Calculated properties

yttrium oxide (Y2O3) in Pbcn by PBEsol -> structural energy difference relative to the Ia-3 form 64.57 meV per atom